Calculated properties

According to rev-vdW-DF2, solid Zr(C16H25NSi)(NMe2)2 (C16H25NSi has SMILES CC(C)(C)[N-][Si](C)(C)[c-]1cc2c(c1)C1CCC2C1) (molecular crystal, space group Pbca, 8 formula units per primitive cell, an ordered model of a disordered crystal) has a density ρ of 1.301 g/cm^3, a smallest unit cell dimension of 10.464 angstrom, an intermediate lattice parameter of 15.025 angstrom and a longest lattice parameter of 28.505 angstrom.